DFT results

Ti2FePtSb2 (space group I-42d), at 300 K by r²SCAN => median MFP of heat-carrying phonons 88 nm, v_median of heat-carrying phonons 2.6 km/s, median relaxation time τ of the heat carriers 28 ps
Ca2NiTiO6 (space group R-3), at 300 K by r2SCAN+U => median MFP of heat-carrying phonons 1.8 nm, v_median of heat-carrying phonons 2.8 km/s, median relaxation time τ of the heat carriers 0.67 ps